| crystal | case | functional | remark | defect level E(+1/0) − Ev, hydrostatic strain with ΔV/V₀ = +1.5% [eV] | (+1/0) charge transition level above the VBM at +1% strain under uniaxial stress along [110], most favorable defect orientation [eV] |
|---|---|---|---|---|---|
| 3C-carborundum | C_Si–Al_Si center, minimum-energy configuration at every charge state | HSE06 hybrid DFT | not checked against measurements | 0.080 | 0.023 |